DFT results

- galena (PbS) (Fm-3m), neutral S-on-Pb antisite, 32-atom cell: DFT-PBE highest spin magnetic moment among all atomic sites 0.528 μB
- wolframite-type ScTaO₄ (P2/c, #13), neutral tantalum-on-scandium antisite defect, 24-atom cell: DFT-r2SCAN (remark: doubtful) highest spin magnetic moment among all atomic sites 0.551 μB